{"formula": "PbSbO2Cl", "sg": "Cmcm", "xc": "r2SCAN", "electronic contribution to the dielectric constant": 5.18, "phonon contribution to the static permittivity": 21.9, "index of refraction": 2.28, "Δn": 0.107, "normal-incidence reflectance below the band gap": 0.152, "electronic polarizability α_e [Å³ per formula unit]": 13.2, "experimental value": "refractive index 2.35 (nadorite, at 589 nm)"}
{"formula": "Be2Sn2As3P", "sg": "No. 5", "case": "temperature: 600 K", "xc": "r2SCAN", "3rd-order/2nd-order force ratio in percent for thermal displacements with classical statistics": 23, "4ph percentage of the scattering rate of heat-carrying modes": 12, "off-diagonal contribution to lattice thermal conductivity in percent": 1}
{"formula": "wurtzite AlP", "sg": "P63mc", "xc": "r2SCAN", "volume [Å^3/atom]": 20.6}
{"formula": "Rb2TiTeO6", "sg": "R3", "case": "at 300 K", "xc": "r2SCAN", "phonon frequency below which 50% of the heat is carried [1/cm]": 47, "phonon frequency below which 90% of the heat is carried [1/cm]": 163}
{"formula": "Ca2ZrIr3", "sg": "P63/mmc", "xc": "r2SCAN", "electrical resistivity at 300 K [μΩ-cm]": 98.0}
{"formula": "K2CaZrSe4", "sg": "P2/m", "xc": "r²SCAN+rVV10", "1D u_rms(K) at 0 K [Å]": 0.061, "1D u_rms(Ca) at 0 K [Å]": 0.051, "1D u_rms(Zr) at 0 K [Å]": 0.042, "1D u_rms(Se) at 0 K [Å]": 0.043}
{"formula": "Cu4TiSe4", "sg": "No. 121", "xc": "r2SCAN", "ε(0)": 10.7}
{"formula": "AgMnCr4S8", "sg": "No. 216", "xc": "r2SCAN", "E_f [eV atom⁻¹]": -0.95}
{"formula": "CaZnAsF", "sg": "P4/nmm", "xc": "r2SCAN", "mean force-constant self-term for Ca [N/m]": 84, "mean force-constant self-term for Zn [N/m]": 83, "mean force-constant self-term for As [N/m]": 119, "mean force-constant self-term for F [N/m]": 79}
{"formula": "PtAg3", "sg": "Pm-3m", "xc": "PBEsol with spin–orbit coupling", "λ_e-ph": 0.13, "proportion of the total e-ph coupling strength λ carried by the three lowest-lying branches [%]": 41, "superconducting transition temperature [K]": 0.00, "anisotropic superconducting transition temperature [K]": 0.00, "Sommerfeld constant γ including the electron-phonon factor (1 + λ) [mJ/(K² mol of formula units)]": 4.1, "N_↑(E_F) + N_↓(E_F) [per eV per atom]": 0.38}
{"formula": "lithium formate monohydrate (CH3LiO3)", "xc": "r²SCAN and r²SCAN+rVV10", "electronic contribution to the dielectric constant": 2.18, "phonon contribution to the static permittivity": 1.70, "index of refraction": 1.48, "Δn": 0.158, "normal-incidence reflectance below the band gap": 0.037, "electronic polarizability α_e [Å³ per formula unit]": 4.94}
{"formula": "Li3Al2", "sg": "R-3m", "xc": "r2SCAN", "phonon energy ħω below which 50% of the resistivity ρ(77 K) arises [meV]": 18}